DFT (PBEsol) predicts that the neutral point defect Pd_{Au} in Pd2AuBi4 in R-3m (28 atoms per supercell, pure elements as reference) has a formation energy of -0.3 eV.